First-principles data

## rutile SnO2 (P42/mnm), Cr on Sn's site, charge +2, spin 1, about C2v symmetry, nucleus: Sn with 6 O at 2.05 to 2.16 Å, 3.73 Å from the atom with the most spin, mean of 4 alike
HSE06 results
remark: the isotropic part lacks core polarization
principal ¹¹⁹Sn hyperfine value (smallest in size): -21.6 MHz
principal ¹¹⁹Sn hyperfine value (middle in size): -21.8 MHz
principal ¹¹⁹Sn hyperfine value (largest in size): -25.8 MHz

## monoclinic hafnium oxide, Zr-Sn pair (Zr<sub>Hf</sub>–Sn<sub>Hf</sub>), charge -1, spin 1/2, about C1 symmetry, nucleus: Sn with 6 O at 2.07 to 2.36 Å, part of the defect and with the most spin
HSE06 results
remark: this charge is never the stable one; the isotropic part lacks core polarization
principal ¹¹⁹Sn hyperfine value (smallest in size): -25619 MHz
principal ¹¹⁹Sn hyperfine value (middle in size): -25628 MHz
principal ¹¹⁹Sn hyperfine value (largest in size): -25830 MHz